DFT results

Q: What does PBEsol (partly with r2SCAN force constants) + T-matrix give for C-site Cl in beta-silicon carbide (charge state +1) (remark: not checked against measurements; the defect's scattering is probably a little low; a weak resonance can come from the cell's size; from a small supercell, whose images affect the defect strongly)?
A: The frequency of resonant phonon scattering is 5.6 THz.